DFT results

- (110) Fe<sub>2</sub>CoNi<sub>2</sub> surface (No. 139), 3.5 Å film: MACE-MPA-0 (machine-learned potential) E<sub>surf</sub> 2.15 J/m^2